Computed values

Ag3In(CN)6 [P-31m] by TASK -> theoretical TASK band gap indirectness (E$_{dir}$ − E$_{g}$) 0.00 eV
ordered PtGa$_{0.5}$Al$_{1.5}$ [Pn-3m, cubic] by r2SCAN+rVV10, from the optical spectrum -> Drude plasma frequency 7.98 eV
PbP$_{2}$O$_{6}$ [P2$_{1}$/c, monoclinic] by DFT (r2SCAN) -> static relative permittivity 11.9 [expt.: PbP2O6 (amorphous): static permittivity = 15.6 (glass)]
As$_{2}$O [Pmn2$_{1}$, orthorhombic] by r2SCAN+rVV10 (remark: without LO-TO splitting) -> highest Γ-point phonon frequency 643 1/cm
mercury manganese oxide (HgMnO$_{3}$) [R-3c, rhombohedral] by r2SCAN+U -> theoretical energy band gap 0.35 eV
PdAl [P213] by DFT (r2SCAN) -> phonon-limited resistivity at 300 K along the most conductive direction (r2SCAN) 13.54 μΩ·cm, ratio of the largest to the smallest principal resistivity calculated with r2SCAN 1, phonon-limited electrical resistivity at 77 K from the Ziman formula 1.82 μΩ·cm, phonon-limited (1/ρ)(dρ/dT) at T = 300 K from r2SCAN 0.38 % per K, electron transport lifetime τ$_{tr}$ at 300 K (Drude model, r2SCAN) 20.4 fs, Drude plasma frequency calculated with r2SCAN 4.21 eV
Li$_{2}$MoO$_{3}$(TeO$_{3}$) [R3, rhombohedral] by DFT (r2SCAN) -> theoretical density 4.69 g/cm3, E$_{hull}$ (compound itself excluded from the hull) 61 meV per atom, cohesion energy 4.69 eV per atom [expt.: Li2MoO3(TeO3) (P21/c): density = 4.548 g/cm³ (X-ray density, X-ray structure determination)]
calcium rhenium boride (CaReB$_{4}$) [Cmmm, orthorhombic] by DFT (r2SCAN) -> magnetic moment per atom 0.00 μB/atom